Compound & Space group & System & Method & Remark & Result \\
\hline
NbW2Mo3 & C2/m & (100) surface, 14.2 Å film & DFT-PBEsol & - & density of states within about 0.2 eV of the Fermi energy 0.695 states/eV per atom \\
CsCl-type LiHg(110) & Pm-3m, cubic & 4.6 Å thick & DFT-r2SCAN & - & density of states within about 0.2 eV of the Fermi energy 0.574 states/eV per atom \\
NiV2O6 & C2/m & sheet, 2 layers & rev-vdW-DF2 & - & conduction band minimum below the vacuum level 5.61 eV \\
AlPO4 & P21 & (001) surface, 13.4 Å film & DFT (LDA) & - & valence band maximum below the vacuum level 8.15 eV \\
GdCl3 & P63/m & (0001) surface, 8.1 Å film & DFT-PBEsol & - & γ_surf 0.17 J/m^2 \\
W2S3Se & Pm, monoclinic & 2D sheet, 3-layer & HSE06@PBE & - & calculated VBM–CBM gap 1.56 eV \\
Sr2CuO2Br2(100) & I4/mmm, tetragonal & 4.0 Å thick & DFT (LDA) & - & γ_surf 0.96 J/m^2 \\
TiGeO4 & Cmmm & - & DFT-PBEsol & - & cell volume per atom 9.9 Å^3/atom \\
NaAg2BiTe4 & Fmm2 & - & DFT (LDA) & - & calculated VBM–CBM gap 0.00 eV \\
SnSi3 & P-4m2, tetragonal & Al_Sn, site fraction 1/8 & DFT-r2SCAN & - & substitution energy E_sub 0.12 eV \\
In3Ga4P5As2 & Cm, monoclinic & As_Ga^{0} (site 2 of 4), vs. pure elements, 28 atoms/cell & r²SCAN+D4 & - & energy of formation 2.55 eV \\
chalcopyrite ZnSnSb2(110) & - & 6.7 Å thick & revPBE+D3(BJ) & doubtful: it includes the strain energy of another functional's geometry & γ_surf 0.72 J/m^2 \\